Computed values

the Bethe-Salpeter equation (on r²SCAN's bands) gives Cs2LiYF6 (space group Fm-3m) a lowest singlet exciton binding energy from the Bethe–Salpeter equation of 2.471 eV, an E(first bright exciton) − E(S$_1$) of 197 meV, a total oscillator strength of the lowest bright exciton of 0.90 per nm³, a f$_{osc}$ (first bright exciton, optimal polarization) of 0.9 per nm³ and an E(S$_1$) − E(T$_1$) of 303.8 meV.

r²SCAN+rVV10 gives Mo$_2$NbCsS$_6$ (space group P-6, no. 174) a crystal density of 4.20 g/cc, an energy relative to competing phases of 68 meV/atom and an E$_{coh}$ of 5.00 eV atom⁻¹.

r²SCAN+U predicts that MnSe$_2$O$_7$ (space group R-3, no. 148) has a V/N of 16.4 Å³ per atom.

r2SCAN meta-GGA predicts that Na2AgFeF6 (space group P21/c) has a crystal density of 4.07 g/cc, an energy relative to competing phases of 19 meV/atom and an E$_{coh}$ of 3.99 eV atom⁻¹.

r2SCAN meta-GGA gives TiPtS$_2$ (space group R-3m, no. 166) a V/N of 17.5 Å³ per atom.

r²SCAN+D4 predicts that P$_4$OS$_3$ (space group R3m, no. 160) has a ΔE$_f$ of -0.43 eV atom⁻¹.

HSE06 with spin-orbit coupling gives CaN$_{2}$Sn (space group R$\bar{3}$m) a difference between the direct and fundamental band gaps (HSE06+SOC) of 0.06 eV and a HSE06 energy gap without minus with spin-orbit interaction of 0.00 eV.

DFT (PBE) predicts that Ru$_3$LaC (space group Pm-3m, no. 221) has a ΔE$_f$ of -0.02 eV atom⁻¹.